Computed values

DFT (r2SCAN) gives BiCuPdS3 (P212121) a volume of 20.4 Å³ per atom. r2SCAN+U predicts that Ni3Fe2(SeO3)6·2H2O (P-1) has a volume of 12.2 Å³ per atom.